Formula  Case  Functional  Remark  Result
2×1-reconstructed Ge(100) with each dimer atom terminated by one H  reaction Ge-H* + Si2Cl6 → Ge-Si(SiCl3)Cl2* + HCl (ligand exchange on a hydrogen-ended surface; SiCl3 = trichlorosilyl), surface supercell of 1.28 nm²  transition-state theory on r2SCAN+rVV10  not checked against measurements  log10 of the rate constant of crossing the barrier in s⁻¹ (from the adsorbed state, 300 °C) -0.9; log10 of the rate constant of crossing the barrier in s⁻¹ (from the adsorbed state, 400 °C) 1.2
β-Si₃N₄(0001) surface with 6.0 NH₂/nm² and 6.0 NH/nm²  reaction N-H* + PO(OMe)3 → N-PO(OMe)2* + MeOH (first ligand exchange), simulation cell of area 1.50 nm²  transition-state theory on r2SCAN+rVV10  this method missed its lab check on barriers  log10 of the rate constant of crossing the barrier in s⁻¹ (from the adsorbed state, 100 °C) -9.3; log10 of the rate constant of crossing the barrier in s⁻¹ (from the adsorbed state, 200 °C) -4.8; log10 of the rate constant of crossing the barrier in s⁻¹ (from the adsorbed state, 300 °C) -1.9; log10 of the rate constant of crossing the barrier in s⁻¹ (from the adsorbed state, 400 °C) 0.2
α-cristobalite SiO₂(101) with a single-silanol density of 4.9 nm⁻²  reaction O-WCl5* + NH3 → O-WCl4(NH2)* + HCl (co-reactant's ligand exchange; following O-H* + WCl6 → O-WCl5* + HCl; the grafted W is bonded to one O of the surface), simulation cell of area 1.63 nm²  transition-state theory on HSE06-D3(BJ)//r2SCAN+rVV10  r2SCAN+rVV10 missed its lab check on barriers  log10 of the rate constant of crossing the barrier in s⁻¹ (from the adsorbed state, 300 °C) 2.7; log10 of the rate constant of crossing the barrier in s⁻¹ (from the adsorbed state, 400 °C) 4.2
(2×1)-reconstructed Si(001) slab with the remaining surface sites capped by H atoms  reaction C3H7* → H* + C3H6(g) (β-hydride elimination; the group's β H atom goes to the Si atom that bore the alkyl) at the two atoms of one dimer (Si-C3H7 and Si-H), simulation cell of area 2.36 nm²  transition-state theory on RPBE//r2SCAN+rVV10  not checked against measurements  log10 of the rate constant of crossing the barrier in s⁻¹ (400 °C) -9.1; log10 of the rate constant of crossing the barrier in s⁻¹ (600 °C) -3.8; log10 of the rate constant of crossing the barrier in s⁻¹ (800 °C) -0.5; log10 of the rate constant of crossing the barrier in s⁻¹ (1000 °C) 1.8
otherwise hydrogen-covered silicon (001)-(2×1) surface  reaction Ge2H5* → GeH* + GeH4(g) (elimination from an adsorbed fragment; the group's GeH3 leaves with one of its own H atoms) at the two atoms of one dimer (Ge-Ge2H5 and Ge-H), surface supercell of 2.36 nm²  transition-state theory on HSE06-D3(BJ)//r2SCAN+rVV10  not checked against measurements; the products lie above the transition state  log10 of the rate constant of crossing the barrier in s⁻¹ (from the start of the path, 400 °C) 1.8; log10 of the rate constant of crossing the barrier in s⁻¹ (from the start of the path, 600 °C) 4.4; log10 of the rate constant of crossing the barrier in s⁻¹ (from the start of the path, 800 °C) 6.0; log10 of the rate constant of crossing the barrier in s⁻¹ (from the start of the path, 1000 °C) 7.1